First-principles data

crystal  symmetry  method  result
Cu₃NaF₆  Cmmm  HSE06  sizes of the largest moments within atomic spheres (Cu) 0.62 μB
AlCo₂Nb₂  P4/mbm  r²SCAN  elastic constant (C11) 271 GPa; elastic constant (C12) 134 GPa; elastic constant (C13) 129 GPa; elastic constant (C33) 272 GPa; elastic constant (C44) 97.5 GPa; elastic constant (C66) 93.1 GPa